DFT results

Calculations on a (110)-oriented surface of Pt-Ag compound Pt4Ag (I4/m) with r2SCAN yield a γ_surf of 1.84 J/m^2.
Calculations on Al5O6(BO3) (Cmc21) with the RPA on the rivals' mixture (on r2SCAN's orbitals) yield an energy relative to the competing phase assemblage in the random-phase approximation of 1 meV/atom.
Calculations on C at an interstitial site in Ta6S (tantalum sulfide) (P-1) with r2SCAN yield a binding energy of a single interstitial C atom of 1.50 eV, a partial atomic volume of a single added C atom of 4.2 Å³ and a ΔM_tot of the cell on adding one C atom of 0.00 Bohr magnetons.
With r2SCAN, we obtain for a (211)-oriented surface of Ba4Al2Te2S5 (P4/mbm) a γ_surf of 0.55 J/m^2.
Calculations on the (10-12) surface of Ti8Al4CN3 (P-3m1) with r2SCAN yield a γ_surf of 2.09 J/m^2.
With r2SCAN, we obtain for Li2CaSnO4 (lithium calcium tin oxide) (I-42m) a magnetic moment of 0.00 μ_B/atom.
With r2SCAN+rVV10, we obtain for Sb4Te2S (R-3m) a volume of 30.4 A^3/atom.
Calculations on a (100)-oriented surface of YGe64 (yttrium germanide) (P-43m) with r2SCAN yield a γ_surf of 0.96 J/m^2.